{"compound": "langasite Ba3Co3(TeO6)(PO4)2", "method": "r²SCAN+U and HSE06", "C11 [GPa]": 109, "C12 [GPa]": 56.3, "C13 [GPa]": 74.8, "C33 [GPa]": 166, "C44 [GPa]": 39.9, "C14 [GPa]": 6.2}
{"compound": "SnP2S6", "space_group": "R3, #146", "system": "conduction-band electrons", "method": "r²SCAN + spin-orbit coupling", "S (900 K, doping 1e+18 cm⁻³) [μV K⁻¹]": -702, "S (900 K, doping 1e+19 cm⁻³) [μV K⁻¹]": -505, "S (900 K, doping 1e+20 cm⁻³) [μV K⁻¹]": -312, "S (900 K, doping 1e+21 cm⁻³) [μV K⁻¹]": -135}
{"compound": "Hg2CdSe2S", "space_group": "Cmc21", "method": "r²SCAN + spin-orbit coupling", "remark": "The undoped crystal's own electrons and holes change the coefficient by 10 μV/K or more up to 10¹⁹ per cm³ at 300 K, up to 10¹⁹ at 600 K and up to 10²⁰ at 900 K, and the second set's often at heavier doping and lower temperature too. Those values, of which some even have their sign reversed, hang on the gap, and on giving electrons and holes the same relaxation time. r2SCAN usually makes a gap too narrow. HSE06 gives these bands a gap of 0.54 eV", "c-axis electrical conductivity per relaxation time σ/τ of the undoped material at room temperature [×10¹⁸ per Ω m s]": 0.16, "c-axis electrical conductivity per relaxation time σ/τ of the undoped material at 600 K [×10¹⁸ per Ω m s]": 0.77, "c-axis electrical conductivity per relaxation time σ/τ of the undoped material at 900 K [×10¹⁸ per Ω m s]": 1.8}
{"compound": "BiAlTeO6", "space_group": "P312, #149", "system": "conduction-band electrons", "method": "r²SCAN + spin-orbit coupling", "S (900 K, doping 1e+18 cm⁻³) [μV K⁻¹]": -644, "S (900 K, doping 1e+19 cm⁻³) [μV K⁻¹]": -447, "S (900 K, doping 1e+20 cm⁻³) [μV K⁻¹]": -258, "S (900 K, doping 1e+21 cm⁻³) [μV K⁻¹]": -105}